First-principles data

According to r2SCAN+rVV10, NpK<sub>3</sub>Sb<sub>3</sub>Se<sub>8</sub> (R-3m) has a ⟨V<sub>Bader</sub>⟩(K) of 22.2 Å3, a ⟨V<sub>Bader</sub>⟩(Np) of 20.4 Å3, a ⟨V<sub>Bader</sub>⟩(Sb) of 22.3 Å3 and a ⟨V<sub>Bader</sub>⟩(Se) of 37.0 Å3.

At the r2SCAN+U+rVV10 level, MnAuBr<sub>4</sub> (manganese gold bromide) (P-1) shows a ⟨V<sub>Bader</sub>⟩(Mn) of 12.1 Å3, a ⟨V<sub>Bader</sub>⟩(Au) of 22.2 Å3 and a ⟨V<sub>Bader</sub>⟩(Br) of 33.4 Å3.

According to r²SCAN, intermetallic SrY<sub>3</sub> (P-6m2) has a ⟨V<sub>Bader</sub>⟩(Sr) of 28.6 Å3.

According to r²SCAN, intermetallic CaLa<sub>2</sub>Au (P4mm) has a ⟨V<sub>Bader</sub>⟩(Ca) of 17.6 Å3, a ⟨V<sub>Bader</sub>⟩(La) of 37.5 Å3 and a ⟨V<sub>Bader</sub>⟩(Au) of 36.8 Å3.

According to r2SCAN+rVV10, CePuAs2 (P4/mmm) has a ⟨V<sub>Bader</sub>⟩(Ce) of 21.3 Å3, a ⟨V<sub>Bader</sub>⟩(Pu) of 22.5 Å3 and a ⟨V<sub>Bader</sub>⟩(As) of 31.9 Å3.

At the r²SCAN level, RbTl₂RuF₆ (Pmmn, no. 59) shows a ⟨V<sub>Bader</sub>⟩(Rb) of 26.5 Å3, a ⟨V<sub>Bader</sub>⟩(Tl) of 30.7 Å3, a ⟨V<sub>Bader</sub>⟩(Ru) of 12.1 Å3 and a ⟨V<sub>Bader</sub>⟩(F) of 14.9 Å3.

At the r²SCAN level, Ba4MgZn (P4/mmm) shows a ⟨V<sub>Bader</sub>⟩(Ba) of 45.5 Å3, a ⟨V<sub>Bader</sub>⟩(Mg) of 53.2 Å3 and a ⟨V<sub>Bader</sub>⟩(Zn) of 47.5 Å3.

According to r²SCAN, Sc2Co3Si5 (C2/c) has a ⟨V<sub>Bader</sub>⟩(Sc) of 10.5 Å3 and a ⟨V<sub>Bader</sub>⟩(Co) of 14.1 Å3.

At the r2SCAN+U level, Mn<sub>3</sub>AlO<sub>6</sub> (manganese aluminum oxide) (P-1) shows a ⟨V<sub>Bader</sub>⟩(Mn) of 7.9 Å3, a ⟨V<sub>Bader</sub>⟩(Al) of 3.8 Å3 and a ⟨V<sub>Bader</sub>⟩(O) of 13.7 Å3.

According to r2SCAN+rVV10, Rb2RuBr6 (Fm-3m) has a ⟨V<sub>Bader</sub>⟩(Rb) of 27.5 Å3, a ⟨V<sub>Bader</sub>⟩(Ru) of 13.9 Å3 and a ⟨V<sub>Bader</sub>⟩(Br) of 34.4 Å3.

According to r²SCAN, Li<sub>3</sub>AgNp<sub>2</sub>Se<sub>6</sub> (lithium silver neptunium selenide) (C2/m) has a ⟨V<sub>Bader</sub>⟩(Li) of 4.1 Å3, a ⟨V<sub>Bader</sub>⟩(Ag) of 20.4 Å3, a ⟨V<sub>Bader</sub>⟩(Np) of 19.9 Å3 and a ⟨V<sub>Bader</sub>⟩(Se) of 34.0 Å3.

At the r²SCAN level, Yb<sub>4</sub>Rh<sub>7</sub>Ge<sub>6</sub> (ytterbium rhodium germanide) (Im-3m) shows a ⟨V<sub>Bader</sub>⟩(Yb) of 14.1 Å3, a ⟨V<sub>Bader</sub>⟩(Rh) of 18.4 Å3 and a ⟨V<sub>Bader</sub>⟩(Ge) of 17.2 Å3.

At the r²SCAN level, NpN (neptunium nitride) (Fm-3m) shows a ⟨V<sub>Bader</sub>⟩(Np) of 18.3 Å3 and a ⟨V<sub>Bader</sub>⟩(N) of 12.8 Å3.

According to r²SCAN, BaNd<sub>2</sub>CoS<sub>5</sub> (barium neodymium cobalt sulfide) (I4/mcm) has a ⟨V<sub>Bader</sub>⟩(Ba) of 26.1 Å3, a ⟨V<sub>Bader</sub>⟩(Nd) of 18.4 Å3, a ⟨V<sub>Bader</sub>⟩(Co) of 12.4 Å3 and a ⟨V<sub>Bader</sub>⟩(S) of 26.9 Å3.

At the r²SCAN level, Na<sub>4</sub>Ce<sub>3</sub>YS<sub>8</sub> (sodium cerium yttrium sulfide) (R-3m) shows a ⟨V<sub>Bader</sub>⟩(Na) of 9.7 Å3, a ⟨V<sub>Bader</sub>⟩(Ce) of 20.2 Å3, a ⟨V<sub>Bader</sub>⟩(Y) of 14.8 Å3 and a ⟨V<sub>Bader</sub>⟩(S) of 34.5 Å3.

At the r2SCAN+U level, FePbKOF<sub>6</sub> (P2<sub>1</sub>/m) shows a ⟨V<sub>Bader</sub>⟩(K) of 17.8 Å3, a ⟨V<sub>Bader</sub>⟩(Pb) of 22.5 Å3, a ⟨V<sub>Bader</sub>⟩(Fe) of 7.3 Å3, a ⟨V<sub>Bader</sub>⟩(O) of 14.2 Å3 and a ⟨V<sub>Bader</sub>⟩(F) of 15.0 Å3.

According to r²SCAN, NiPd6Cu5 (Cmmm) has a ⟨V<sub>Bader</sub>⟩(Ni) of 10.7 Å3, a ⟨V<sub>Bader</sub>⟩(Pd) of 15.6 Å3 and a ⟨V<sub>Bader</sub>⟩(Cu) of 10.9 Å3.

At the r²SCAN level, intermetallic CrNi<sub>5</sub> (Amm2) shows a ⟨V<sub>Bader</sub>⟩(Cr) of 10.0 Å3 and a ⟨V<sub>Bader</sub>⟩(Ni) of 11.1 Å3.

At the r²SCAN level, PuNi4Cd (F-43m) shows a ⟨V<sub>Bader</sub>⟩(Pu) of 18.2 Å3, a ⟨V<sub>Bader</sub>⟩(Ni) of 12.8 Å3 and a ⟨V<sub>Bader</sub>⟩(Cd) of 16.3 Å3.

According to r²SCAN, intermetallic Cr<sub>3</sub>Ni<sub>4</sub>Rh<sub>4</sub> (Immm) has a ⟨V<sub>Bader</sub>⟩(Cr) of 9.9 Å3, a ⟨V<sub>Bader</sub>⟩(Ni) of 11.2 Å3 and a ⟨V<sub>Bader</sub>⟩(Rh) of 15.5 Å3.

According to r²SCAN, Sc3MnCo2 (P4/mmm) has a ⟨V<sub>Bader</sub>⟩(Sc) of 11.4 Å3, a ⟨V<sub>Bader</sub>⟩(Mn) of 24.6 Å3 and a ⟨V<sub>Bader</sub>⟩(Co) of 21.6 Å3.

At the r²SCAN level, Rb<sub>2</sub>KHg<sub>3</sub>F<sub>12</sub> (rubidium potassium mercury fluoride) (P-1) shows a ⟨V<sub>Bader</sub>⟩(Rb) of 27.2 Å3, a ⟨V<sub>Bader</sub>⟩(K) of 19.5 Å3, a ⟨V<sub>Bader</sub>⟩(Hg) of 17.0 Å3 and a ⟨V<sub>Bader</sub>⟩(F) of 16.5 Å3.

According to r²SCAN, intermetallic Nb<sub>2</sub>Mn<sub>3</sub>Ir (C2) has a ⟨V<sub>Bader</sub>⟩(Nb) of 15.5 Å3, a ⟨V<sub>Bader</sub>⟩(Mn) of 12.6 Å3 and a ⟨V<sub>Bader</sub>⟩(Ir) of 21.2 Å3.

At the r2SCAN+U+rVV10 level, CoCO<sub>5</sub> (P1) shows a ⟨V<sub>Bader</sub>⟩(Co) of 9.7 Å3, a ⟨V<sub>Bader</sub>⟩(C) of 2.8 Å3 and a ⟨V<sub>Bader</sub>⟩(O) of 13.8 Å3.